First-principles data

When Mg5Rh6As [Immm] is calculated with DFT (r2SCAN), the 400–700 nm absorption cross section per volume of a sphere in water in the small-particle limit is 19 μm²/μm³ and the 700–1350 nm absorption cross section per volume of a sphere in water in the small-particle limit is 6.4 μm²/μm³.
We ran DFT (r2SCAN) on RhNi$_2$B [Cmcm] and found that its magnetic moment at the Ni site is 0.21 μ_B and its magnetic moment at the Rh site is 0.18 μ_B.
When CaAu4Ge2 [C2/m] is calculated with DFT (r2SCAN), the average net Bader charge per Ca atom is 1.49 e, the average net Bader charge per Au atom is -0.48 e and the average net Bader charge per Ge atom is 0.22 e.
When C$_{15}$H$_{12}$O$_7$ [P-1] is calculated with r2SCAN+rVV10, the NN H–O separation is 0.99 angstrom, the NN C–H separation is 1.08 angstrom, the NN C–O separation is 1.21 angstrom and the d$_{NN}$(C–C) is 1.33 angstrom.
When GeAsSe [C2/m] is calculated with r2SCAN+rVV10, the m$_h$* (DOS) is 1.3 m_0, the VB effective density of states at 300 K is 3.9e+19 cm^-3 and the E(VB) − E(VB−1) is 0.04 eV.
When Tl3GaBr6 [Cmc21] is calculated with r2SCAN+rVV10, the distance to the convex hull is 54 meV per atom, the cohesion energy is 2.82 eV per atom, the mass density is 5.28 g/cc and the ΔE$_f$ with SOC is -0.875 eV per atom.
We ran r2SCAN+rVV10 on Rb2SrYbAs2 [P-4m2] and found that its occupation n_4p per Rb atom is 6.0, its occupied Rb 4p band center relative to the valence band maximum is -13.35 eV, its occupation n_5d per Yb atom is 1.5, its occupation n_4f per Yb atom is 13.9, its occupied Yb 4f band center relative to the valence band maximum is -0.04 eV and its occupation n_4s per As atom is 1.6.
We ran r2SCAN + SOC on ZrCu₂TeSeS [C2/m, #12] and found that its r2SCAN+SOC band gap is 0.14 eV.